Simulation summary

[MACE-MPA-0 (machine-learned potential)] Mg2PbP2 in P-4m2, no. 115: lowest optical phonon at the zone centre (negative if imaginary) = 68.46 cm⁻¹
[rev-vdW-DF2] AsSbSeTe2 in Imm2, no. 44: volume = 29 Å³/atom